Simulation summary

Within PBE, FePd2Pt in Fmmm is found to have an enthalpy of formation of -0.13 eV/atom. Sr2RuPbO6 in C2/m was studied in PBE, where its net spin moment equals 0.20 μB/atom. Mo-site Nb in ordered W0.5Mo0.5 in Cmmm (12.5% Nb doping) was studied in vdW-DF-C09, where its mean density of states in a window of roughly ±0.4 eV centred on E_F equals 0.510 states/eV per atom. A neutral vacancy on the Ti sublattice (site 2 of 2) in CHf2N4Ti3 in R-3m (40-atom simulation cell, with respect to the elemental phases) was studied in PET-OMAD-S (machine-learned potential), where its E_f equals 3.85 eV.